Calculated properties

formula; space group; system; method; remark; result
chlorinated α-Al2O3(0001), with 5.1 terminal Cl and 5.1 bridging OH per nm²; -; "O atom (in C4H10AlO; bonded to C and Al, and to Al of the surface) of the adsorbed product of the step O-H* + AlMe2(OiPr) → O-AlMe(OiPr)* + CH4, coverage 0.73 per nm²"; PBEsol ΔSCF on r2SCAN+rVV10 geometries; "its lab check passed, but had no case like this; the product may have lower forms"; "core-level O 1s binding energy (from the vacuum level of the adsorbate-free surface, calibrated to one measured line) 538.66 eV; core-level O 1s binding-energy shift (relative to the substrate's own line) 0.61 eV"
α-GaN; -; phosphorus substituting for nitrogen neighboring phosphorus substituting for nitrogen, charge 0, Cs symmetry, local vibrational mode: the 3rd highest of 4, in a phonon gap; r2SCAN; its lab check passed, but had no case like this; harmonic wavenumber 479 cm-1
wurtzite AlN with Ca on 8.33% of the cation sites and Ti on 8.33% of the cation sites; -; (0001) film at +2% biaxial strain, one quasi-random Al40Ca4Ti4N48 cell, uniform polarization reversal through the layered hexagonal structure; r2SCAN+rVV10; "this method missed its lab check; real films switch at far lower fields"; "intrinsic coercive field from the path's steepest slope (forward) 23.8 MV/cm; intrinsic coercive field from the path's steepest slope (backward) 22.4 MV/cm"
near-interface V_O for SiO₂ on the polar c-plane faces of 4H-SiC; -; 3.1 Å into the amorphous SiO2 from interface 1, the Si face, (0001), of 4H-SiC against SiO2, total charge 0, reaction: Si-Si + a free H atom → Si• + H-Si, or a bridge of H; r2SCAN + transition-state theory with a kT/h prefactor; "one path at one site in one model; the reactants have a lower arrangement; not checked against measurements"; "log10 of the zero-point-corrected forward rate per second (at 125 °C) 3.1; log10 of the zero-point-corrected forward rate per second (at 400 °C) 7.3"
monoclinic ZrO₂; -; hydrogen at an interstitial site neighboring calcium substituting for zirconium, minimum-energy configuration at every charge state; HSE06; "the pair may not be bound; it may have changed its form; not checked against measurements"; change in formation energy at -2% biaxial strain in the (001) plane (charge -3, Fermi level at the valence band top) 519 meV
single Br atom inserted into amorphous Ti₃₇Al₂₇C₃₆; -; in one cell, at the most stable site, with nearby atoms Al 2.54, Ti 2.54, Ti 2.72, Ti 2.75, Al 2.79, Ti 2.93, Ti 3.18 Å away, without zero-point energy; r2SCAN; "not checked against measurements; a most stable site has a host atom moved to another place, and a lower one may have been missed; a learned potential made the glass"; solution energy at the most stable site (per atom, from Br2 gas) -0.31 eV
the gas-phase protolysis Ti(CH3)Cl3 + (CH3)2NNH2 → Ti(CH3N(CH3)NH)(CH3)Cl2 + HCl; -; -; transition-state theory with Eckart tunneling on ωB97M-V//ωB97X-D3(BJ); this method missed its lab check on rates; "log10 of the rate constant in cm³ molecule⁻¹ s⁻¹ (100 °C, high-pressure limit) -19.1; log10 of the rate constant in cm³ molecule⁻¹ s⁻¹ (200 °C, high-pressure limit) -18.4; log10 of the rate constant in cm³ molecule⁻¹ s⁻¹ (300 °C, high-pressure limit) -18.0; log10 of the rate constant in cm³ molecule⁻¹ s⁻¹ (400 °C, high-pressure limit) -17.6"
one Si guest atom on free-standing monolayer h-BN with a double vacancy (two neighbouring atoms removed); -; -; r2SCAN+rVV10; "r2SCAN+rVV10 missed the one such barrier measured; only between two bound sites, not for getting free; leaving the opening costs more"; barrier to pass through the sheet from its deepest site 0.74 eV
amorphous SiO₂ terminated with 2.1 OSiMe3 and 2.1 OH per nm²; -; "C atom (in C5H10O2; bonded to 2 O and C, and to C of the surface) of reacted tBuCOOH (turned into C6H13O2 (with CH3 from the slab, on Si)), θ = 0.69 nm⁻²"; PBEsol ΔSCF on r2SCAN+rVV10 geometries; "its lab check passed, but had no case like this; one small patch, and a learned potential made the glass; the surface is metastable, as it has a lower form; other products may be lower"; core-level C 1s binding energy (from the vacuum level of the adsorbate-free surface, calibrated to one measured line) 292.31 eV
the aqueous cleavage of the Ge-O bond of Ge(OH)3-OH by OH⁻; -; 3 further explicit waters, etchant at 1 mol/L, associative path; r2SCAN-D4/SMD//B3LYP-D4; this method missed its lab check; "Gibbs energy of the reactant complex relative to the separated reactants (25 °C) -12.6 kJ/mol; Gibbs energy of the first transition state relative to the separated reactants (Ge-O forms and H transfer, 25 °C) 15.3 kJ/mol; Gibbs energy of the intermediate relative to the separated reactants (adduct, 25 °C) -18.2 kJ/mol; Gibbs energy of the second transition state relative to the separated reactants (Ge-O breaks and 2 H transfers, 25 °C) 20.0 kJ/mol; Gibbs energy of the product complex relative to the separated reactants (25 °C) -11.9 kJ/mol"
AlN(0001) with adsorbed H; -; "reaction Ga(C2H5)3(g) + H* → Ga(C2H5)2* + C2H6(g) (exchange with a surface group; the molecule's C atom bonds to the surface group's H atom, and the rest of the molecule stays on the surface) at a surface Al atom, H coverage of 3/4 monolayer, surface supercell of 1.00 nm²"; ωB97M-V//r2SCAN+rVV10; "not checked against measurements; a higher saddle may lie on the way; a lower path may exist; the saddle covers only a later part of the step"; "activation barrier (from an intermediate) 2.47 eV; transition-state energy (relative to the separated reactants) -0.58 eV"
gas-phase oxygen transfer Cu(acac) + N2O → CuO(acac) + N2; -; acac: acetylacetonate; PBE0-D3(BJ) on a saddle from the learned potential OrbMol-v2; "not checked against measurements; DFT didn't confirm this saddle; a far lower saddle may exist"; transition-state electronic energy relative to the separated reactants (singlet path) 119.2 kJ/mol
the reaction Ru(acac)2(CO)2* + O* → Ru(acac)(CO)2* + CH3C(O)2CHC(CH3)O* on Ru(0001) precovered with 7.5 O per nm²; -; 1.59 nm² cell, acac: acetylacetonate; harmonic transition-state theory on r2SCAN+rVV10//rev-vdW-DF2; "the same calculation in rev-vdW-DF2 missed its lab check on clean surfaces' barriers; the barrier may be too low, as DFT didn't follow the whole path; DFT didn't follow the whole path; may be too fast, as any rise to the separated fragments isn't counted"; "log10 of the forward rate constant in s⁻¹ (200 °C, per site at unit coverages) -12.1; log10 of the forward rate constant in s⁻¹ (300 °C, per site at unit coverages) -7.7; log10 of the forward rate constant in s⁻¹ (400 °C, per site at unit coverages) -4.6"
amorphous In-Ga-Zn-O (In:Ga:Zn = 3:2:1); -; "O atom (bonded to 2 In and 1 Ga; 3.99 Å from the defect) at interstitial H (charge -1; as a hydroxyl; nearest metals Zn at 2.2 Å, Zn at 2.4 Å, Zn at 2.5 Å, In at 3.0 Å and In at 3.1 Å)"; r2SCAN; "such values missed their lab check; a learned potential made the glass; the structure isn't a minimum in HSE06; it may ionize in a larger cell; metals trap two of the electrons, and in HSE06 such forms are almost never as stable as charge +1"; "quadrupole coupling C_Q of ¹⁷O 5.40 MHz; field-gradient asymmetry η 0.37"
amorphous In-Ga-Zn-O (In:Ga:Zn = 3:1:1); -; "O atom (bonded to 3 In and 2 Zn; to 3 In and 1 Zn without the defect; 3.70 Å from the defect) at an O vacancy holding one H (charge -1; as H on metal; the missing O was bonded to 2 In and 1 Ga; nearest metals In at 2.0 Å, Ga at 2.2 Å, In at 2.3 Å, In at 3.4 Å and Ga at 3.6 Å)"; HSE06 on r2SCAN geometries; "such values missed their lab check; a learned potential made the glass; metals trap two of the electrons, and in HSE06 such forms are almost never as stable as charge +1"; quadrupole coupling C_Q of ¹⁷O -2.42 MHz
gaseous Re(C10H15)(CO)3 (C10H15 has SMILES CC1=C(C)CC(C)=C(C)[CH-]1); -; corresponding to a hypothetical crystal of space group P21/c with a primitive cell of 4 formula units, packed as in the Mn analogue; rev-vdW-DF2; -; "dipole moment 5.60 D; lowest harmonic wavenumber 39 cm-1; mean Re-C bond length 2.181 Å"
MoS₂; -; Mo knock-on, 2H, bonded to 6 S, 150-atom periodic cell, 0 K, lattice optimised with r2SCAN+rVV10, four-index PKA direction [0.69 0.31 -1 -0.51], 31° from the closest bond, path 1.2 Å from the S atom lying 2.1 Å ahead, ER = 22.6 eV (single run); r2SCAN molecular dynamics; -; kinetic energy of the struck atom (at 764.12 fs) 0.00 eV
thermal ALD of Cu on Cu(111) from Cu(acac)2, then H2O; -; doses: 10 Pa for 2 s then 100 Pa for 10 s, with 5 s purges, acac: acetylacetonate; a mean-field microkinetic model on rev-vdW-DF2 (worse than guessing on published processes); "this model missed its lab check; the precursor already loosens a ligand as it lands; the model has no sink for the precursor's carbon, so any that stays limits growth; saturation is unsure, as dense layers rebuild the surface; no growth of Cu, with solid CuO favoured; that may be false, as this functional puts deposition too far uphill"; net Cu growth per cycle (100 °C) 0.010 atoms/nm²
heavily oxygen-doped 3C-SiC (F-43m, doping concentration 1.5×10²¹ cm⁻³, 3.12% Si-site substitution); -; periodically repeated neutral impurities of C2v symmetry, r2SCAN lattice of the pure host, spin-orbit coupling not included; TASK on r2SCAN geometries; not checked against measurements; "shift on doping of the lowest level into which the conduction band edge splits (minority spin) 0.174 eV; spectral weight of the lowest level into which the conduction band edge splits (minority spin) 57 %; shift on doping of the second-lowest level into which the conduction band edge splits (minority spin) 0.229 eV; spectral weight of the second-lowest level into which the conduction band edge splits (minority spin) 32 %"
tetragonal InAlP₂; #115; lithium substituting for aluminum; DD-RSH-CAM; -; "transition level above valence band (-1/-2) 0.58 eV; transition level below conduction band (-1/-2) 1.79 eV"
alpha-SnO; P4/nmm; F on O's site next to a vacancy of Sn, charge -1; r2SCAN; such values missed their lab check; "initial-state O 1s binding-energy shift from the perfect crystal (mean over 2 atoms 2.4 Å from the defect's centre) -0.72 eV; initial-state O 1s binding-energy shift from the perfect crystal (one atom 3.1 Å from the defect's centre) -0.80 eV; initial-state O 1s binding-energy shift from the perfect crystal (mean over 2 atoms 3.4 Å from the defect's centre) -0.17 eV; initial-state O 1s binding-energy shift from the perfect crystal (mean over 2 atoms 5.2 Å from the defect's centre) -0.37 eV"
cubic GaAl₃P₄; #215; bismuth substituting for aluminum, atomically ordered alloy; DD-RSH-CAM; -; "highest stable charge 2 e; lowest stable charge 0.00 e"
Ca-W co-doped m-ZrO₂ (P21/c), 3.12 cat% Ca and 3.12 cat% W; -; fully relaxed, single Zr₃₀CaWO₆₄ SQS; r2SCAN; not checked against measurements; calculated band gap (counting any defect levels) 2.79 eV
a-InGaO (In:Ga = 2:1); -; "In atom (bonded to 5 O; 2.83 Å from the defect) at an O vacancy (charge +2; the missing O was bonded to 2 In and 1 Ga; nearest metals Ga at 1.9 Å, In at 2.5 Å, In at 2.8 Å, In at 3.2 Å and In at 3.6 Å)"; r2SCAN; "such values missed their lab check, which had only other elements; a learned potential made the glass; includes a lasting rearrangement of the glass"; "quadrupole coupling C_Q of ¹¹⁵In 197 MHz; field-gradient asymmetry η 0.56"
amorphous In-Ga-Zn-O (In:Ga:Zn = 4:1:1); -; "H atom (neighbours Ga at 1.55 Å (which has 3 O); nearest O at 2.48 and 2.55 Å) at an O vacancy holding one H (charge -1; as H on metal; the missing O was bonded to 1 In and 2 Ga; nearest metals Ga at 1.6 Å, In at 1.7 Å, Ga at 2.1 Å, In at 3.5 Å and In at 3.6 Å)"; HSE06 on r2SCAN geometries; "such values missed their lab check, which had only other elements; a learned potential made the glass; it may ionize in a larger cell; metals trap two of the electrons, and in HSE06 such forms are almost never as stable as charge +1"; "quadrupole coupling C_Q of ²H 0.078 MHz; field-gradient asymmetry η 0.04"
amorphous HfO2 on amorphous In2O3; -; "In atom (bonded to 5 O at 2.17 to 2.27 Å and 1 N at 2.20 Å; bonded to the added N; 2.1 Å into the amorphous In2O3 from the interface) at an O vacancy with added N (charge -1; at the interface) in a stack"; r2SCAN ΔSCF on HSE06 geometries; "atoms' shifts narrowly missed their lab check; one small model of the interface"; core-level In 3d binding-energy shift (relative to the same atom without the defect) -0.45 eV
EtSH adsorbed on GaAs(110), with one OH on each top Ga and one H on each top As; -; intact molecule, surface coverage 0.74 nm^-2; HSE06-D3//r2SCAN+rVV10; "not checked against measurements; the surface is metastable, as it has a lower form; at best metastable, as a reacted form is lower in r2SCAN+rVV10"; adsorption energy (negative if bound) -0.61 eV
gaseous ReCl; -; name: rhenium monochloride; G0W0@ωB97X-D3(BJ)//ωB97X-D3(BJ); "not checked against measurements; a ground state's spin is unsure"; "binding energy of occupied level 7 (counted from the highest, with levels of like energy grouped) 13.3 eV; binding energy of occupied level 8 (counted from the highest, with levels of like energy grouped) 13.7 eV; binding energy of occupied level 9 (counted from the highest, with levels of like energy grouped) 24.7 eV"
amorphous In-Ga-Zn oxide (In:Ga:Zn = 2:3:1); -; "Ga atom (with a share of the trapped electrons; neighbours O at 1.89, 1.91 and 2.01 Å; nearest metal Ga at 2.60 Å; 1.58 Å from the defect) at an O vacancy with one H 2.1 Å away (charge -1; as H on metal; the missing O was bonded to 1 In and 2 Ga; the metals nearest to the vacant site are Ga at 1.6 Å, Ga at 1.6 Å, In at 2.3 Å, Ga at 3.5 Å and Ga at 3.8 Å)"; r2SCAN; "such values missed their lab check; a learned potential made the glass; metals trap two of the electrons, and in HSE06 such forms are almost never as stable as charge +1"; "quadrupole coupling C_Q of ⁷¹Ga -22.0 MHz; field-gradient asymmetry η 0.83"
amorphous SnO₂ with one added Co atom; -; Fermi level in the centre of the gap; HSE06 on r2SCAN geometries; "not checked against measurements; a learned potential made the glass"; most stable charge state 2 e
hydroxylated m-HfO₂(1̄11) (2.3 terminal OH nm⁻², 2.3 bridging OH nm⁻²); -; reaction O-H* + Sb(OEt)3 → O-Sb(OEt)2* + EtOH (first ligand exchange), 1.31 nm² surface cell; rev-vdW-DF2//r2SCAN+rVV10; not checked against measurements; reaction energy (from the separated reactants to the separated products, at the best site found) -1.52 eV
hydrogen interstitial (H_i) in amorphous In-Ge oxide with In:Ge = 5:1; -; q = 0, H–In = 2.32 Å, nearest O at 2.41 Å from H; r2SCAN; a learned potential made the glass; Bader charge of H -0.04 e